Calculated properties

1. rutile GeO2 (space group P42/mnm), Cu on Ge's site, charge +1, spin 2, about C2v symmetry, nucleus: Ge with 6 O at 1.82 to 1.98 Å, 2.94 Å from the atom with the most spin, mean of 2 alike: DD-PBE0 on HSE06 geometries ⁷³Ge quadrupolar coupling constant 22.8 MHz, atomic spin population (Voronoi partitioning) -0.009 electrons